{"formula": "Si(100)-(2×1), with one H on each dimer atom, then modified (added HCl: 2.5 per nm²)", "case": "recoil ejection of SiHCl2 from the surface, kick along the outward normal to the group SiHCl2 as a whole, which has 1 Si-Si bond to the surface and whose Si lies 1.08 Å below the highest atom, 1.18 nm² cell at 0 K", "xc": "r²SCAN+rVV10 on r²SCAN geometries", "remark": "the same calculation in r2SCAN missed its lab check on differences between elements' cohesive energies", "unrelaxed binding energy of SiHCl2 (cost of removal as a neutral unit, all atoms fixed) [eV]": 3.16}
{"formula": "Si0.5Ge0.5(100)-(2×1), with one H on each dimer atom", "case": "recoil ejection of SiH from the surface, kick along the outward normal to the group SiH as a whole, which has 3 Si-Ge bonds to the surface and whose Si lies 1.47 Å below the highest atom, 1.22 nm² cell at 0 K", "xc": "RPBE on r²SCAN geometries", "remark": "not checked against measurements", "unrelaxed binding energy of SiH (cost of removal as a neutral unit, all atoms fixed) [eV]": 5.66}